{"compound": "Ti6In2N", "space_group": "Fm-3m", "method": "PET-OMAD-S (machine-learned potential)", "softest optical mode frequency at q = 0 (negative if unstable) [cm⁻¹]": 103.1}
{"compound": "Ca2NiPt3", "space_group": "R-3m, no. 166", "method": "HSE", "softest optical mode frequency at q = 0 (negative if unstable) [cm⁻¹]": 73.65}
{"compound": "InSnSb", "space_group": "P3m1, no. 156", "system": "-0.75% uniaxial strain along [0001]", "method": "HSE", "softest optical mode frequency at q = 0 (negative if unstable) [cm⁻¹]": 74.49}
{"compound": "Pt2Mo-type VNi2", "system": "-0.8% biaxial strain in the (001) plane", "method": "r²SCAN", "softest optical mode frequency at q = 0 (negative if unstable) [cm⁻¹]": 194.7}
{"compound": "CaWO3", "space_group": "R-3c", "method": "MACE-MPA-0 (machine-learned potential)", "softest optical mode frequency at q = 0 (negative if unstable) [cm⁻¹]": -300.4}
{"compound": "HfSTe", "space_group": "R-3m", "method": "rVV10", "softest optical mode frequency at q = 0 (negative if unstable) [cm⁻¹]": 17.71}
{"compound": "ordered Mg0.8Zn0.2S", "space_group": "I4/m, no. 87", "method": "HSE", "softest optical mode frequency at q = 0 (negative if unstable) [cm⁻¹]": 47.69}
{"compound": "Al4P2AsSb", "space_group": "Pmm2", "method": "PET-MAD-S 1.6 (machine-learned potential)", "softest optical mode frequency at q = 0 (negative if unstable) [cm⁻¹]": 74.02}
{"compound": "ordered Ca0.5Sr0.5S0.5Te0.5", "space_group": "R3m, no. 160", "method": "PET-MAD-S 1.6 (machine-learned potential)", "softest optical mode frequency at q = 0 (negative if unstable) [cm⁻¹]": 106.5}
{"compound": "Ti2Sn3S10", "space_group": "P-3m1, no. 164", "method": "MACE-MPA-0+D3(BJ) (machine-learned potential)", "softest optical mode frequency at q = 0 (negative if unstable) [cm⁻¹]": 18.71}
{"compound": "ordered HgS0.2Se0.2Te0.6", "space_group": "R3m, no. 160", "method": "SevenNet-l3i5 (machine-learned potential)", "softest optical mode frequency at q = 0 (negative if unstable) [cm⁻¹]": 13.37}
{"compound": "MnRhPtGa", "space_group": "F-43m, no. 216", "method": "PET-OMat-S (machine-learned potential)", "softest optical mode frequency at q = 0 (negative if unstable) [cm⁻¹]": 123.8}
{"compound": "LaAu2Al", "space_group": "R-3m, no. 166", "method": "DFT-LDA", "softest optical mode frequency at q = 0 (negative if unstable) [cm⁻¹]": 84.31}
{"compound": "LaTaO4", "space_group": "Cmc2_1, no. 36", "method": "GGA-PBEsol", "softest optical mode frequency at q = 0 (negative if unstable) [cm⁻¹]": 57.21}
{"compound": "CdZn2Te3", "space_group": "P3m1, no. 156", "method": "PET-OMat-S (machine-learned potential)", "softest optical mode frequency at q = 0 (negative if unstable) [cm⁻¹]": 30.86}
{"compound": "L12 Pt3Ag", "space_group": "Pm-3m", "system": "+1.6% uniaxial strain along [001], other dimensions held", "method": "HSE", "softest optical mode frequency at q = 0 (negative if unstable) [cm⁻¹]": 118.7}
{"compound": "SbNbO4", "space_group": "Cmc2_1, no. 36", "system": "+1.6% biaxial strain in the (001) plane, other dimensions held", "method": "HSE", "softest optical mode frequency at q = 0 (negative if unstable) [cm⁻¹]": 63.27}
{"compound": "InAl2As3", "space_group": "Imm2", "system": "-2.4% biaxial strain in the (001) plane", "method": "PET-MAD-S 1.6 (machine-learned potential)", "softest optical mode frequency at q = 0 (negative if unstable) [cm⁻¹]": 68.15, "directionally averaged lattice thermal conductivity κ_L at 300 K [W/mK]": 26.17, "isotopically pure lattice thermal conductivity κ_pure at 300 K, averaged over x, y and z [W/mK]": 26.23}
{"compound": "Y2ZnIn", "space_group": "P4/mmm, no. 123", "system": "+2.4% uniaxial strain along [001], other dimensions held", "method": "HSE", "softest optical mode frequency at q = 0 (negative if unstable) [cm⁻¹]": 98.37}
{"compound": "Na3VH6", "space_group": "R-3", "method": "HSE", "remark": "doubtful: the run may have ended in a false, metastable or unconverged electronic or spin state", "softest optical mode frequency at q = 0 (negative if unstable) [cm⁻¹]": -1388}
{"compound": "hcp Cd", "system": "-2.25% uniaxial strain along [11-20]", "method": "MACE-MPA-0 (machine-learned potential)", "softest optical mode frequency at q = 0 (negative if unstable) [cm⁻¹]": 28.87}
{"compound": "SrMgZn2Ga", "space_group": "Imm2, no. 44", "method": "PET-OMAD-S (machine-learned potential)", "softest optical mode frequency at q = 0 (negative if unstable) [cm⁻¹]": 98.81}
{"compound": "NbVO5", "space_group": "Pmn2_1, no. 31", "system": "+2.4% biaxial strain in the (001) plane", "method": "GGA-PBEsol", "softest optical mode frequency at q = 0 (negative if unstable) [cm⁻¹]": -85.52, "mean high-frequency relative permittivity": 5.389, "long-wavelength index of refraction (isotropic average)": 2.321}
{"compound": "MnIr3", "space_group": "Pm-3m", "method": "GGA-PBEsol", "softest optical mode frequency at q = 0 (negative if unstable) [cm⁻¹]": 120.7}